DFT results

formula	symmetry	case	method	remark	result
NbLaCa₂O₆	R3	P substitutional on O (next to 2 Ca, 1 La and 1 Nb), 1 out of 18	HSE06	-	calculated largest energy gap near the Fermi level 1.421 eV; calculated energy separation between the highest filled and lowest empty states 1.421 eV; total spin magnetic moment of the cell 1 μ_B; largest local spin magnetic moment μ_spin 0.552 μ_B
GaInSc₂N₄	R3m	neutral In antisite on the Ga site, supercell of 32 atoms	LDA	-	calculated largest energy gap near the Fermi level 0.779 eV; calculated energy separation between the highest filled and lowest empty states 0.779 eV
Ga2AlAs3	R3	Si substituting for Al (site 1 of 2), 1 in 8	HSE06	-	calculated largest energy gap near the Fermi level 1.453 eV; calculated energy separation between the highest filled and lowest empty states 0.000 eV
Ta₄SrO₁₁	P6₃22	Ir substitutional on Ta (site 2 of 2), 1 out of 8	HISS	doubtful	calculated largest energy gap near the Fermi level 3.115 eV
Ga₂InTeSe₂	P3m1	S substitutional on Te (site 2 of 2), 1 out of 8	HSE06+D3(BJ)	-	calculated largest energy gap near the Fermi level 1.028 eV; calculated energy separation between the highest filled and lowest empty states 1.028 eV
Al₂ZnO₄ spinel	Fd3̄m	-	mTASK	-	calculated largest energy gap near the Fermi level 6.124 eV; calculated energy separation between the highest filled and lowest empty states 6.124 eV
ordered Ge₀.₁₂₅Si₀.₈₇₅	P4̄m2	-	LDA	-	calculated largest energy gap near the Fermi level 0.423 eV; calculated energy separation between the highest filled and lowest empty states 0.423 eV
Bi₅AuCa₈	I4̄	neutral Bi self-interstitial, supercell of 28 atoms	HSE06	-	calculated largest energy gap near the Fermi level 0.687 eV; calculated energy separation between the highest filled and lowest empty states 0.000 eV